[r2SCAN shifted to the HSE06 gap] RbNpF5 (C2/c): n_∞ = 1.39, electronic dielectric constant = 1.93, refractive index at 589 nm = 1.40, long-wavelength Δn = 0.042, Δn at 589 nm = 0.044, constringence = 74
[DFT-r2SCAN] ZrCuGaAl (Pmmm): 4p orbital population per Ga atom (occupied states) = 2.3, DOS-weighted average of E − E_F over occupied Ga 4p states = -3.14 eV, 3p orbital population per Al atom (occupied states) = 2.1, DOS-weighted average of E − E_F over occupied Al 3p states = -3.32 eV
[r2SCAN+rVV10] Mo2Te3Se (P-6m2): energy above the convex hull = 23 meV atom⁻¹, E_coh per atom = 4.10 eV/atom, density = 7.44 g cm⁻³, formation energy per atom including spin-orbit coupling = -0.387 eV/atom
[r2SCAN+rVV10] Cd2As3I (C2/c): formation energy = -0.3 eV/atom
[r2SCAN+U] NaRuMo2O8 (C2/m): μ_0M = 0.067 T
[DFT-r2SCAN] GdFe2B2 (I4/mmm): lightness (L*) = 73, a* (CIELAB colour) = 5, CIELAB b* (+ yellow, − blue) = 1, C*_ab = 5
[DFT-r2SCAN] ScTi2AlN (P4/mmm): imaginary dielectric function ε_2 (interband only) at 3 eV = 15, imaginary dielectric function ε_2 (interband only) at 5 eV = 6.1
[r2SCAN+rVV10] C4H10CdCl4F6N2 (C2/c): dE_g/dP = 83.1 meV/GPa, calculated dE_g/d ln V = -1.33 eV, calculated derivative of the smallest direct gap with respect to ln V = -1.33 eV, bulk modulus = 16.0 GPa
[DFT-r2SCAN] Rb2AuF4 (P4/mmm): magnetic moment = 0.0 Bohr magnetons per atom
[DFT-HSE06] cerium(III) vanadium(III) oxide (CeVO3) (P2_1/c): calculated direct gap E_g^dir = 2.71 eV
[r2SCAN+rVV10] SrB2Se4 (R-3): Bader volume averaged over Sr sites = 21.4 Å^3, Bader volume averaged over B sites = 7.9 Å^3, Bader volume averaged over Se sites = 34.7 Å^3
[r2SCAN shifted to the HSE06 gap] K2RuBr2F4 (C2/m): n_∞ = 1.75, electronic dielectric constant = 3.05, refractive index at 589 nm = 2.01, long-wavelength Δn = 0.340, Δn at 589 nm = 0.904, direct absorption onset at α = 1 μm⁻¹ = 1.99 eV
[r2SCAN+rVV10] RbLiPb2I6 (R3): zz component of the Rb electric-field-gradient tensor in its principal axis system = 1.46 ×10²¹ V/m², rubidium electric field gradient (EFG) asymmetry parameter = 0.00, magnitude of C_Q(Rb) = 4.73 MHz, maximum rubidium nuclear quadrupole resonance (NQR) frequency = 2.36 MHz, zz component of the Li electric-field-gradient tensor in its principal axis system = 0.00 ×10²¹ V/m²
[r2SCAN+rVV10] TlHgAuTe2 (P2/c): R(450 nm) = 42 %, R(550 nm) = 40 %, R(633 nm) = 41 %, R(650 nm) = 42 %
[DFT-r2SCAN] Hf5CuSn3 (P6_3/mcm): formation energy = -0.4 eV/atom
[DFT-r2SCAN] beta-ditantalum hydride: magnitude of C_Q(H) = 0.033 MHz, maximum hydrogen nuclear quadrupole resonance (NQR) frequency = 0.027 MHz
[DFT-r2SCAN] CaPdAuGa2 (P4/nmm): Bader partial charge averaged over Ca sites = 1.45 e, Bader partial charge averaged over Pd sites = -0.69 e, Bader partial charge averaged over Au sites = -1.35 e, Bader partial charge averaged over Ga sites = 0.29 e
[r2SCAN+rVV10] Na2HgSI2 (Cmcm): zz component of the Na electric-field-gradient tensor in its principal axis system = -0.45 ×10²¹ V/m², sodium electric field gradient (EFG) asymmetry parameter = 0.86, magnitude of C_Q(Na) = 1.13 MHz, maximum sodium nuclear quadrupole resonance (NQR) frequency = 0.633 MHz, zz component of the S electric-field-gradient tensor in its principal axis system = -16.5 ×10²¹ V/m², sulfur electric field gradient (EFG) asymmetry parameter = 0.12
[r2SCAN+rVV10 shifted to the HSE06 gap] AgAlTeSe (Cc): calculated onset energy in excess of the band gap E_g = 0.23 eV, direct absorption onset at α = 10 μm⁻¹ = 3.28 eV, direct optical absorption coefficient α at λ = 589 nm = 0.00 per μm, ideal solar cell efficiency for a 0.5 μm thick absorber with direct absorption only = 15.1 %
[r2SCAN+rVV10] La2PdTe (Cmcm): Drude plasma energy ħΩ_p = 2.35 eV, rms electron group velocity at E_F = 3.05 ×10⁵ m/s, ρ_0 × λ = 29.7 ×10⁻¹⁶ Ω m², lowest free-carrier plasma energy = 1.51 eV, maximum plasma frequency = 2.73 eV, ρλ product along the best axis = 23.0 ×10⁻¹⁶ Ω m²
[r2SCAN+rVV10 shifted to the HSE06 gap] C14H10Cl2N2O (P-1): RI at 589 nm (vibration direction 21° from a) = 1.76, refractive index at 589 nm at 21° to the c axis = 1.83, RI at 589 nm (vibration direction 32° from b) = 1.91
[r2SCAN shifted to the HSE06 gap + SOC] PbCd(SeO3)2 (R-3): refractive index for 589 nm light polarised normal to the c axis = 2.17, refractive index for 589 nm light polarised parallel to the c-axis = 2.04
[r2SCAN+U] CaPu(PO4)2 (C2/m): μ_0M = 0.29 T
[DFT-r2SCAN] Pa(BH4)3 (Fm-3c): magnetic moment = 0.1 Bohr magnetons per atom